Computed values

CdZn$_{4}$S$_{3}$Te$_{2}$ (R3m, no. 160), P = 2 GPa by GW (G₀W₀@r²SCAN) -> calculated smallest direct gap 1.530 eV
CsNa$_{2}$BiBr$_{6}$ (R3, no. 146) by PET-MAD-S 1.6 (machine-learned potential) -> shear modulus (Hill average) 4.79 GPa, Young's modulus (Hill average) 12.91 GPa, elastic constant C11 21.82 GPa, elastic constant C12 12.52 GPa, elastic constant C13 9.89 GPa, elastic constant C33 19.48 GPa
Ag3AuS2 (R32) by PBEsol -> static permittivity 14
Zr$_{3}$PtAl$_{3}$Si$_{2}$ (P$\bar{6}$2m, no. 189) by PET-OMat-S (machine-learned potential) -> lowest optical phonon at the zone centre (negative if imaginary) 99.19 cm⁻¹
W$_{2}$TaVC$_{4}$ (R$\bar{3}$m, no. 166) by MACE-MPA-0 (machine-learned potential) -> bulk modulus 367 GPa
Cs$_{2}$Li$_{4}$BiSb (Pmm2, no. 25) by r2SCAN (remark: doubtful) -> static permittivity 11
NaCuS (P6$_{3}$/mmc, no. 194) by r²SCANh -> calculated smallest direct gap 1.493 eV
Hf$_{3}$TaPd$_{2}$ (P4mm, no. 99), same cell size and shape as Hf$_{3}$ZrPd$_{2}$ by WC -> calculated band gap 0.0 eV
Ca2Mg2AsS2Cl (Imm2), on the lattice of Ca2Mg2AsSe2Cl by r2SCAN (remark: without LO-TO splitting) -> top optical phonon 286 cm⁻¹
In$_{2}$GaBSb$_{2}$P$_{2}$ (Pmm2, no. 25) by r²SCAN-L -> density of states within about 0.4 eV of the Fermi level 0.136 states/eV per atom
NbMo4 (P-1) by PBEsol -> volume 16 Å³ per atom
GaAl$_{4}$Sb$_{5}$ (R3m, no. 160) by PET-OMAD-S+D3(BJ) (machine-learned potential) -> shear modulus (Hill average) 29.11 GPa, Young's modulus (Hill average) 74.40 GPa, elastic constant C11 101.0 GPa, elastic constant C12 36.62 GPa, elastic constant C13 30.09 GPa, elastic constant C33 106.7 GPa